{"compound": "LaAs3O8", "space_group": "Cm", "method": "PBEsol", "volume per atom [Å3/atom]": 12.6}
{"compound": "VCr2AlO6", "space_group": "R3", "system": "+2% biaxial strain in the (0001) plane, other dimensions held", "method": "r2SCAN+rVV10", "remark": "not the ground state", "magnetic moment per atom [Bohr magnetons per atom]": 0.80}
{"compound": "WMoN2", "space_group": "Imm2", "system": "+1% [100] uniaxial strain", "method": "r2SCAN", "electronic DOS in a window of about ±0.2 eV centered on the Fermi energy [states/eV per atom]": 0.511, "mean Fermi speed [10⁵ m/s]": 5.972, "E_strain [meV atom⁻¹]": 1.709, "uniaxial stress (tension positive) [GPa]": 5.469}
{"compound": "cubic perovskite PbSnO3", "method": "GLLB-SC", "electron effective mass [m₀]": 0.29}
{"compound": "Zn2Ge", "space_group": "Fd-3m", "method": "PBEsol", "E_f [eV atom⁻¹]": 0.17}
{"compound": "AuSbS2", "space_group": "C2/m", "method": "LDA", "remark": "doubtful", "mean Fermi speed [10⁵ m/s]": 8.153}
{"compound": "In4Se3S", "space_group": "P3m1", "method": "MACE-MPA-0+D3(BJ) (machine-learned potential)", "volume per atom [Å3/atom]": 29.6}
{"compound": "Ga3Al3NP5", "space_group": "Pmm2", "method": "LDA", "direction-averaged hole mass mh (harmonic mean) [m₀]": 0.298}